Calculated properties

According to r²SCAN, rhombohedral Ga2Li3 [R-3m] has a formation energy of -0.35 eV per atom. At the r²SCAN+rVV10 level, PdIn3Sn4 [I4/mmm] shows a formation energy of 0.07 eV per atom.